DFT results

formula, system, functional, result
second intermediate of Hf–O bond scission in Hf(OH)F2–OHf(OH)3 (HfO2 cluster model) by aqueous H2O2 with an unbroken O–O bond, "3 further explicit waters, etchant at 1 mol/L, a path on which the metal first binds the new group; at this point: with the bond whole and a new group other than water on the metal", ωB97M-V/SMD//B3LYP-D4, Hf-O Wiberg bond order (bond to the leaving group) 0.46; intrinsic atomic orbital charge on the central Hf 1.77 e; intrinsic atomic orbital charge on the leaving O -0.82 e
second transition state of Hf-O bond breaking during aqueous etching of HfO2 with HF (modeled by the Hf(OH)F2-OHf(OH)3 cluster), "3 further explicit waters, etchant at 1 mol/L, a path on which the metal first binds the new group; at this point: Hf-O breaks", ωB97M-V/SMD//B3LYP-D4, Hf-O Wiberg bond order (bond to the leaving group) 0.05; intrinsic atomic orbital charge on the central Hf 1.89 e; intrinsic atomic orbital charge on the leaving O -0.84 e
"TS2 of aqueous H3PO4 etching of the Hf-O bond in Hf(OSiH3)2(OH)-OSiH3, a cluster model of a Hf silicate", "3 further explicit waters, etchant at 1 mol/L, a path on which the metal first binds the new group; at this point: 2 H transfers", ωB97M-V/SMD//B3LYP-D4, Hf-O Wiberg bond order (bond to the leaving group) 0.50; intrinsic atomic orbital charge on the central Hf 1.73 e; intrinsic atomic orbital charge on the leaving O -0.88 e
"transition structure of aqueous-phase Hf-O bond cleavage in Hf(OH)3-OHf(OH)3, a cluster representing HfO2, by OH⁻", "6 further explicit waters, etchant at 1 mol/L, hydrolysis; at this point: Hf-O breaks", ωB97M-V/SMD//B3LYP-D4, Hf-O Wiberg bond order (bond to the leaving group) 0.10; intrinsic atomic orbital charge on the central Hf 1.71 e; intrinsic atomic orbital charge on the leaving O -0.85 e
first transition state in the aqueous cleavage of the Hf-O bond of Hf(OH)3-OY(OH)2(H2O) (a cluster model of doped or mixed HfO2) by HF with H3O⁺, "3 further explicit waters, etchant at 1 mol/L, its parts already together, a path on which the metal first binds the new group; at this point: Hf-F forms", ωB97M-V/SMD//B3LYP-D4, Hf-O Wiberg bond order (bond to the leaving group) 0.52